First-principles data

silanol-terminated SiO2 (α-cristobalite, (101) face) with 4.9 single ≡Si–OH sites per nm², C atom (in C6H17N2OZr; bonded to 3 H and N; C-N 1.44 Å) of the adsorbed product of the step O-Zr(NEtMe)3* + H2O → O-Zr(NEtMe)2(OH)* + HNEtMe (earlier: Zr(NEtMe)4 binds at O-H and loses NEtMe as HNEtMe), coverage 0.61 per nm²; r2SCAN+rVV10 (remark: the product may have lower forms); shortest bond length C-H 1.09 Å; longest bond length C-H 1.10 Å; height above the adsorbate-free surface's top heavy atom 3.9 Å